r2SCAN meta-GGA gives Sc6Ru3Pd2 (space group Immm, orthorhombic) a volume of 18 Å³ per atom.

B3PW91 gives CaLa2HfO6 (space group P-6m2) an onset of strong absorption (10 per μm) of 6.292 eV, a reflectance at 589 nm of 10.39 %, a refractive index at 589 nm of 1.951, an extinction coefficient at 589 nm of 0.001, a refractive index at 193 nm of 2.510 and an extinction coefficient at 193 nm of 0.181.

rVV10 predicts that bromoform (CHBr3) (space group P63, hexagonal) (at 2 GPa) has a theoretical smallest direct gap of 3.194 eV.

HSE06+D3 predicts that TiAs2O6F2 (space group P-3m1, trigonal) has a theoretical smallest direct gap of 4.285 eV and a hole mass (harmonic mean over directions) of 2.026 m_e.

HSE06 hybrid DFT gives rhombohedral Gd6UO12 a theoretical band gap of 3.4 eV.

HSE06 hybrid DFT gives Mn2S3 (space group R-3c, rhombohedral) (remark: doubtful: it includes the strain energy of another functional's geometry) a formation energy of -0.4 eV per atom.

PBEsol+DMFT gives Ir3Co4 (space group R3m, rhombohedral) a largest lasting moment of a d shell in the paramagnet of 0.890 μB, a largest instantaneous moment of a d shell of 1.655 μB and a mass enhancement of the quasiparticles of 1.957.

GGA-PBEsol predicts that brownmillerite Sr2In2O5 (-1.6% biaxial strain parallel to (100)) has an energy relative to the unstrained cell of 4.321 meV/atom and a mean in-plane stress, positive in tension of -2.687 GPa.

HSE06 hybrid DFT gives KCdPS4 (space group I-4, tetragonal) a volume of 30 Å³ per atom.

HSE06 hybrid DFT gives SrCaSCl2 (space group P2/m, monoclinic) (remark: doubtful: it includes the strain energy of another functional's geometry) a formation energy of -2.4 eV per atom.

GGA-PBEsol gives AuAgCl6 (space group P312, trigonal) (+0.75% biaxial strain parallel to (0001)) a volume of 23 Å³ per atom.

DFT-LDA predicts that Sb2Se2Te (space group R-3m) (+1% uniaxial strain along [11-20]) has an energy relative to the unstrained cell of 0.490 meV/atom and a uniaxial stress, positive in tension of 0.599 GPa.